| crystal | space group | method | result |
|---|---|---|---|
| Ba2Cr2N5 | I213 | r²SCAN | E_form -0.80 eV atom⁻¹ |
| Fe5CoP2 | C2 | PBE | density 7.46 g/cc; energy relative to the most stable decomposition products 28 meV per atom; energy of cohesion 4.93 eV atom⁻¹; density of states at the Fermi energy 0.84 per eV per atom |
| Li2CoSiO4 | Cm | r2SCAN+U | largest atomic magnetic moment 2.49 Bohr magnetons; magnetic polarization J 0.00 T; FM stabilisation energy against the most favourable competing order -21 meV per magnetic atom |
| YTiSi | P4/nmm | PBE | net magnetic moment μ 0.06 μB/atom |
| AgAl3Te5 | P1 | r²SCAN | E_form -0.50 eV atom⁻¹ |
| NiFeO2(OH)2 | Fdd2 | r2SCAN+U | current spin polarization P (maximized over direction) 0.0 %; max. AM spin splitting 0.00 eV; mean altermagnetic band splitting 0.000 eV; stabilization energy of the best altermagnetic state over the best non-altermagnetic state -2.1 meV per magnetic atom |
| GeVO4 | I41md | r2SCAN+rVV10 | density 5.47 g/cc; energy relative to the most stable decomposition products 3 meV per atom; energy of cohesion 5.69 eV atom⁻¹ |
| Lu3Al5C6 | P3m1 | r2SCAN+D3 | density 6.95 g/cc; energy relative to the most stable decomposition products 21 meV per atom; density of states at the Fermi energy 0.024 per eV per atom |